Calculated properties

## Si3CGe2 (Cm), point defect B_C (site 2 of 2), 1 in 6
DFT (r2SCAN) results
mean density of states in a window of roughly ±0.4 eV centred on EF: 0.076 states/eV per atom

## Cu3Sn4O12 (Im-3), Ge substituting for Sn, 25% Ge
DFT (PBEsol) results
mean density of states in a window of roughly ±0.4 eV centred on EF: 0.325 states/eV per atom
near-EF spin polarization: 32.75 %
net spin magnetization integrated over the cell: 1 μ_B
highest spin moment of any atom: 0.175 μ_B